Calculated properties

r2SCAN + spin-orbit coupling run on silicon(IV) oxide (C222_1, no. 20), holes finished: Seebeck coefficient at 300 K (doping 1e+18 per cm³) = 699 μV/K, Seebeck coefficient at 300 K (doping 1e+19 per cm³) = 501 μV/K, Seebeck coefficient at 300 K (doping 1e+20 per cm³) = 303 μV/K, Seebeck coefficient at 300 K (doping 1e+21 per cm³) = 113 μV/K
r2SCAN + spin-orbit coupling run on Nb2PdS6 (C2/m) (remark: The undoped crystal's own electrons and holes change the coefficient by 10 μV/K or more up to 10²⁰ per cm³ at 300 K, up to 10²⁰ at 600 K and up to 10²¹ at 900 K, and the second set's often at heavier doping and lower temperature too. Those values, of which some even have their sign reversed, hang on the overlap, and on giving electrons and holes the same relaxation time. r2SCAN can close a real gap. HSE06 gives these bands a gap of 0.01 eV) finished: undoped conductivity over relaxation time (third, 300 K) = 1.1 ×10¹⁸ per Ω m s, undoped conductivity over relaxation time (third, 600 K) = 1.3 ×10¹⁸ per Ω m s, undoped conductivity over relaxation time (third, 900 K) = 1.6 ×10¹⁸ per Ω m s